Computed values

TmPt2Sn in P63/mmc, No. 194 was studied in DFT-r2SCAN, where its CIE L* equals 73, its CIELAB red-green coordinate a* equals 6, its b* coordinate in CIELAB colour space equals 15 and its CIELAB chroma equals 16.